Computed values

crystal, symmetry, theory, remark, DOS near EF (about ±0.2 eV) [states/eV per atom]
NaGe, Fd3̄m, LDA, doubtful, 0.330